First-principles data

Task: estimate the r²SCAN result for an H on metal at an O vacancy holding one H (charge +1) in InGaZnO4 (amorphous) (remark: such values missed their lab check, which had only other elements; a learned potential made the glass; some sites aren't minima in HSE06; some sites include a lasting rearrangement of the glass).
Answer: average absolute value of C_Q(²H) across 48 sites 0.056 MHz, lowest absolute value of C_Q(²H) across 48 sites 0.026 MHz, max. absolute ²H QCC (C_Q, 48 sites) 0.076 MHz, ²H C_Q magnitude std. dev. (1σ, 48 sites) 0.014 MHz, size of the quadrupole coupling C_Q of ²H (mean over the 4 sites where it's bonded to 1 Ga) 0.072 MHz and size of the quadrupole coupling C_Q of ²H (mean over the 8 sites where it's bonded to 1 Ga and 1 Zn) 0.063 MHz